Calculations on N at an interstitial site adjacent to a S-on-C substitution (N_i–S_C) in 4H-silicon carbide (P63mc) with hybrid DFT (HSE06) (remark: shallow levels aren't counted) yield a maximum stable defect charge q of 1 e and a lowest charge at which the defect is stable of -1 e.